CuRh4Hf5 (P4/mmm), neutral copper-site vacancy (V_Cu), calculated in a cell of 40 atoms | r2SCAN | DOS within ~0.4 eV of EF 0.773 states/eV per atom
Ir4Pb3Ge (Pmm2) | LDA (remark: doubtful: it includes the strain energy of another functional's geometry) | energy relative to the composition-weighted average of IrGe and IrPb in their Pnma forms 64.33 meV per atom
Al4Ru5Mn (P4/mmm), neutral manganese on the aluminum site (Mn_Al) (site 2 of 2), pure-element reservoirs, 40-atom supercell | PET-OMat-S (machine-learned potential) | formation enthalpy 0.87 eV
DyNiSb2 (P4/nmm) | PBEsol+SOC | net magnetization 1.16 Bohr magnetons per atom